Computed values

NEVPT2 run on trigonal Mg1 O6 Pd1 Te1 (#150) finished: Ni²⁺ ³A_2 → ³T_2 transition energy = 1.28 eV, ³T1(F) crystal-field transition energy of divalent nickel = 2.14 eV, energy of the ³T_1(³P) absorption band of Ni²⁺ = 3.69 eV
NEVPT2 run on La2MgSnO6 (P21/c) finished: Ni²⁺ ³A_2 → ³T_2 transition energy = 1.08 eV, ³T1(F) crystal-field transition energy of divalent nickel = 1.82 eV, energy of the ³T_1(³P) absorption band of Ni²⁺ = 3.40 eV